First-principles data

DFT-PBEsol run on Pt3Nb2 in #12, gold-on-platinum substitution (AuPt) (next to 8 Nb and 4 Pt), 1-in-21 replacement finished: ΔE_sub = 0.94 eV
DFT (r2SCAN) run on BiAgFr2I6 in #225, lead-on-bismuth substitution (PbBi), 1-in-4 replacement (remark: doubtful) finished: ΔE_sub = -0.12 eV
MACE-MPA-0 (machine-learned potential) run on perovskite O3RbU, potassium dopant on a rubidium site, 1/8 substitution finished: ΔE_sub = -0.18 eV
DFT-PBEsol run on In5Ga3P5Sb3 in P1, Cd substituting for Ga (site 2 of 3), 1 in 6 (remark: doubtful) finished: ΔE_sub = 0.87 eV
MACE-MPA-0 (machine-learned potential) run on BaMg2AgZn in I4mm, Au substituting for Ag, 1 in 9 finished: ΔE_sub = -0.97 eV
DFT (r2SCAN) run on In2Ca5 in #15, zinc-on-indium substitution (ZnIn), 1-in-8 replacement finished: ΔE_sub = 1.29 eV
DFT (r2SCAN) run on IrSr3N3 in #176, oxygen-on-nitrogen substitution (ON), 1-in-12 replacement finished: ΔE_sub = -2.85 eV
r²SCAN+rVV10 run on Pd5YSi in #123, gold-on-palladium substitution (AuPd) (12-fold site), 1-in-20 replacement finished: ΔE_sub = 0.37 eV